First-principles data

Calculations on the reaction H* + H* → H2(g) (recombinative desorption) at two bonded surface atoms (Ga-H and P-H) on otherwise clean GaP(110) (1.25 nm² supercell) with r²SCAN+rVV10 (remark: not checked against measurements) yield a reaction energy to the separated products of 0.49 eV.